Calculated properties

Calculations on a neutral Ni-on-Al antisite defect (NiAl) (10-fold site) in monoclinic MgNi4Al8 (space group No. 12) (simulation box of 26 atoms) with DFT (r2SCAN) yield an average outward movement of the atoms coordinating the defect site of -0.059 Å and a maximum host-atom displacement of 0.196 Å.
With hybrid DFT (HSE06), we obtain for the hexagonal LaPdSi(11-20) surface (space group No. 194) (t_film = 4.2 Å) (remark: doubtful: it includes the strain energy of another functional's geometry) a surface formation energy of 1.3 J/m^2.
With DFT (r2SCAN), we obtain for a neutral Al vacancy (next to 4 N) in Al3N2P (space group I-4m2) (54-atom cell) an average outward movement of the atoms coordinating the defect site of 0.216 Å and a maximum host-atom displacement of 0.234 Å.
With r2SCAN+D3(BJ), we obtain for tetragonal Cs2SrF4 (space group No. 139) a calculated widest gap in the density of states around EF of 6.539 eV and a calculated energy separation between the highest filled and lowest empty states of 6.539 eV.
Calculations on orthorhombic TiNb3Si2 (space group No. 42) with DFT (PBEsol) yield a formation energy per atom of -0.7 eV atom⁻¹.
Calculations on the (100) surface of TiMoN (space group P4/nmm) (7.6 Å film) with MS1 yield an electronic density of states near the Fermi level (within about 0.2 eV) of 0.653 states/eV per atom.
With mBEEF, we obtain for a neutral Pt monovacancy (VPt) (9-fold site) in triclinic Pt2GeSi2 (space group No. 2) (simulation box of 30 atoms) an electronic density of states near the Fermi level (within about 0.4 eV) of 0.334 states/eV per atom.
Calculations on the tetragonal Fe2CoPt(100) surface (space group No. 119) (t_film = 3.6 Å) with DFT (r2SCAN) yield an electronic density of states near the Fermi level (within about 0.2 eV) of 0.619 states/eV per atom, a spin polarisation near the Fermi level of -46.79 % and a highest spin magnetic moment among all atomic sites of 3.202 μB.
Calculations on a (110)-oriented film of Ba3Zn2Ge4 (thickness ≈ 8 Å, indices referred to the ordered cell, Hg substituted for the outermost Zn) with HSE12s yield a calculated band-gap energy of 0.0 eV.
With PET-MAD-S 1.6 (machine-learned potential), we obtain for tetragonal La4YGa5 (space group No. 123) (remark: doubtful: it relaxed to a cell whose proportions differ from the given one's by over 8%) a formation energy per atom of -0.6 eV atom⁻¹.
Calculations on monoclinic Hg2Zn2SeTe3 (space group No. 6) with hybrid DFT (HSE06) (remark: doubtful) yield a calculated widest gap in the density of states around EF of 0.460 eV.
Calculations on a neutral S-on-Se antisite defect (SSe) (3-fold site) in a sheet of Sb6S4Se2Te3 (simulation box of 30 atoms) with DFT (r2SCAN) (remark: doubtful) yield a valence band maximum below the vacuum level of 5.1 eV.